Q: What does MACE-MPA-0 (machine-learned potential) give for GaAlO3 (R3c)?
A: The relative energy E_rel (reference: R32 ordering) is -3.314 meV per atom.

Q: What does RPBE give for ScLuO3 (R3) (remark: doubtful: it includes the strain energy of another functional's geometry)?
A: The relative energy E_rel (reference: R32 ordering) is -10.33 meV per atom.